Simulation summary

| Compound | System | Functional | Remark | Result |
|---|---|---|---|---|
| baddeleyite-type HfO2 | Mg–Si defect pair (Mg(Hf)–Si(Hf)), charge -1, spin 1/2, about C1 symmetry, nucleus: Hf with 7 O at 2.06 to 2.24 Å, 3.06 Å from the atom with the most spin | r²SCAN on HSE06 geometries | this charge is never the stable one; the isotropic part lacks core polarization | ¹⁷⁷Hf isotropic hyperfine parameter a_iso -9.41 MHz; dipolar ¹⁷⁷Hf hyperfine coupling constant T (A∥ = a_iso + 2T) -0.45 MHz |
| amorphous oxide with a metal composition of In:Ga:Zn = 5:1:6 | O atom (bonded to 2 In and 2 Zn at 2.03 to 2.20 Å), undefected host, quenched structure no. 6 | LAK on r²SCAN geometries | such values missed their lab check; a learned potential made the glass | oxygen-17 quadrupolar coupling C_Q -1.03 MHz |
| TiN(100) slab, bare before N was replaced by 3 F at 2.8 per nm² | recoil ejection of F from the surface, F atom 2.13 Å below the topmost atom, with 4 F-Ti bonds to the surface, 7.93 eV recoil along the outward surface normal, 0.71 nm² cell, 0 K, single trajectory | r²SCAN molecular dynamics | the fragment may still share charge with the slab where its flight was stopped | restoring force on F at 6.05 fs 1.11 eV/Å; restoring force on F at 12.34 fs 2.27 eV/Å; restoring force on F at 17.98 fs 2.71 eV/Å; restoring force on F at 25.53 fs 2.30 eV/Å; restoring force on F at 34.14 fs 1.67 eV/Å; restoring force on F at 43.79 fs 1.18 eV/Å |
| cubic Y2O3 | Ge–N defect pair (Ge(Y)–N(O)), net charge +3, electron spin 1/2, host Y site with 6 bonds to O averaging 2.28 Å, symmetry close to C1 | PBEsol on HSE06 geometries | - | total germanium spin population 0.00 electrons; total nitrogen spin population 0.66 electrons; total oxygen spin population 0.32 electrons; total yttrium spin population 0.02 electrons |
| a-In-Ga-O (cation ratio In:Ga = 3:1) | O atom (bonded to 2 In and 1 Ga at 2.04 to 2.22 Å), undefected host, quenched structure no. 8 | LAK on r²SCAN geometries | such values missed their lab check; a learned potential made the glass | oxygen-17 quadrupolar coupling C_Q 4.70 MHz |
| reaction of MoH(O)2I with H2 to form MoH2(O)2 and HI in the gas phase | - | collision-limit rate theory on PBE0-D3(BJ)//ωB97X-D3(BJ) | the same calculation in ωB97M-V missed its lab check on rates; no saddle was found, and the real rate may be far lower | upper bound on log10 k_HPL at 100 °C (k in cm³/molecule/s) -28.2; upper bound on log10 k_HPL at 200 °C (k in cm³/molecule/s) -24.0; upper bound on log10 k_HPL at 300 °C (k in cm³/molecule/s) -21.3; upper bound on log10 k_HPL at 400 °C (k in cm³/molecule/s) -19.5 |
| a-HfO2 on monolayer WS2 | Hf atom (bonded to 5 O at 1.93 to 2.12 Å; 2.5 Å from the defect's centre; 2.0 Å into the amorphous HfO2 from the interface) at an O vacancy (charge +2; 2.1 Å into the amorphous HfO2 from the interface) in a stack | HSE06 ΔSCF on HSE06+D3(BJ) geometries | atoms' shifts narrowly missed their lab check; one small model of the interface; includes a wider rearrangement of the stack; the frozen core made Hf's shifts 21% too large in test molecules | ΔBE(Hf 4f) vs. the interior mean of defect-free amorphous HfO2 0.24 eV |
| the aqueous cleavage of the Si-O bond of SiF3-OSi(OH)3 (a cluster model of SiO2) by acid hydrolysis with H3O⁺ | 6 further explicit waters, etchant at 1 mol/L, associative path | ωB97M-V/SMD//B3LYP-D4 | this method missed its lab check; probably too high, as the hydronium must stay beside the bond | reactant complex (RC) electronic energy relative to infinitely separated reactants -51.5 kJ mol⁻¹; E_el(INT1, adduct) − E_el(separated reactants) -65.1 kJ mol⁻¹; electronic energy ΔE of the second TS (transfer of H) measured from the separated reactants -23.2 kJ mol⁻¹; electronic energy of the addition intermediate Int2 relative to the separated-reactant asymptote -33.5 kJ mol⁻¹; TS3 electronic energy (Si-O bond breaks, vs. free reactants) -27.1 kJ mol⁻¹; ΔE_elec of the product complex vs. separated reactants -47.7 kJ mol⁻¹ |